DFT results

Calculations on Pb substituting for Si (next to 4 Hf and 4 Si) in C49 HfSi2 [Cmcm] (12.5% Pb) with HSE (remark: doubtful: the k-mesh, or the interpolation on it, may be too coarse) yield an electronic density of states near the Fermi level (within about 0.4 eV) of 0.243 states/eV per atom. Calculations on Mn(Cr) (site 2 of 2) in Cr4LaSe8 [No. 166] (1/8 substitution) with DFT-LDA yield an electronic density of states near the Fermi level (within about 0.4 eV) of 0.492 states/eV per atom, a spin polarization P close to the Fermi level of 55.81 %, a net spin magnetic moment per cell of 22.71 μ_B and a maximum site-projected spin moment of 2.935 μ_B.